Simulation summary

With DFT-r2SCAN, we obtain for ZrTa<sub>2</sub>O<sub>7</sub> (space group C2) a formation energy of -3.3 eV per atom.

Calculations on the (511) surface of pyrite-type CdSe<sub>2</sub> with DFT-r2SCAN yield a surface energy of 0.4 J/m².

Calculations on PtAlSi (space group F-43m) with DFT-r2SCAN yield a least plasma energy over polarisations of 7.27 eV, a ratio of the second-greatest to the greatest of the three principal plasma energies of 1, a share of sunlight that a flat surface absorbs of 31 %, a transmittance of daylight through a film 10 nm thick of 75 %, a plasmonic quality −ε1/ε2 at 800 nm of 4.47 and a reflectance at 800 nm of 90 %.

With DFT-PBEsol, we obtain for molybdenum monophosphide (space group P-6m2) a resistivity at 300 K of a square wire 8 nm wide of 16.4 μΩ cm.